Calculated properties

monoclinic Y<sub>2</sub>Ir<sub>2</sub>In<sub>3</sub> in C2/m / DFT (r2SCAN) / Y 4d orbital occupancy per atom 2.0 / occupied Y 4d band centre relative to E<sub>F</sub> -2.52 eV / Ir 5d orbital occupancy per atom 8.1 / occupied Ir 5d band centre relative to E<sub>F</sub> -2.52 eV / In 5s orbital occupancy per atom 1.1 / occupied In 5s band centre relative to E<sub>F</sub> -6.27 eV
K2Y2US6 in C2/m / r2SCAN+rVV10 / U spin moment magnitude (with SOC) 1.77 Bohr magnetons
cubic TiMnCoRh in F-43m / DFT (r2SCAN) / DOS at E<sub>F</sub> 0.39 per eV per atom
tetragonal LiTa<sub>2</sub>Ru<sub>3</sub> in P4/mmm / DFT (r2SCAN) / atomic volume 14.7 A^3/atom
monoclinic CsNdSnS<sub>4</sub> in P2<sub>1</sub>/m / hybrid DFT (HSE06) (remark: 4f levels left out) / theoretical E<sub>gap</sub> 3.04 eV
monoclinic CeCrF<sub>5</sub> in C2/c / r2SCAN+U / valence-band effective DOS at room temperature 1.1e+21 per cm³ / splitting between the top valence band and the next same-spin band 0.00 eV
rhombohedral Li<sub>4</sub>SmDy<sub>3</sub>S<sub>8</sub> in R-3m / DFT (r2SCAN) / E(VB) − E(VB−1) 0.08 eV
RbAs2F7 in P1 / DFT (r2SCAN) / formation energy -2.44 eV atom⁻¹
triclinic Y<sub>6</sub>CrGe<sub>2</sub>S<sub>14</sub> in P1 / hybrid DFT (HSE06) / theoretical E<sub>g</sub>^dir 1.82 eV
K3UPu2S6 in C2/m / r2SCAN+rVV10 / mean Bader basin volume V<sub>Bader</sub> of K 20.9 Å^3 / mean Bader basin volume V<sub>Bader</sub> of U 21.2 Å^3 / mean Bader basin volume V<sub>Bader</sub> of Pu 21.1 Å^3 / mean Bader basin volume V<sub>Bader</sub> of S 32.6 Å^3
trigonal Y<sub>2</sub>Pd<sub>3</sub>PtIn<sub>2</sub> in P3m1 / DFT (r2SCAN) / dip position in the reflection spectrum 390 nm / R at the reflectance dip 37 %
orthorhombic YRh<sub>2</sub>Al<sub>10</sub> in Cmcm / DFT (r2SCAN) / mean Bader basin volume V<sub>Bader</sub> of Y 15.8 Å^3 / mean Bader basin volume V<sub>Bader</sub> of Rh 34.5 Å^3 / mean Bader basin volume V<sub>Bader</sub> of Al 12.4 Å^3
NaMo3S3 in P63/m / DFT (r2SCAN) / atomic volume 19.5 A^3/atom
CdZnSi2As4 in I-4 / DFT (r2SCAN) / E(VB) − E(VB−1) 0.05 eV
Ba3MnN4 in Pbca / DFT (r2SCAN) / partial DOS of Ba 5d states at E<sub>F</sub> per eV and Ba atom 0.17 / partial DOS of Mn 3d states at E<sub>F</sub> per eV and Mn atom 1.51 / partial DOS of N 2p states at E<sub>F</sub> per eV and N atom 0.38
tetragonal CuAmOTe in P4/nmm / DFT (r2SCAN) / real relative permittivity (n² − k²) at 633 nm 6.9 / dielectric loss factor ε″ at 633 nm wavelength 0.46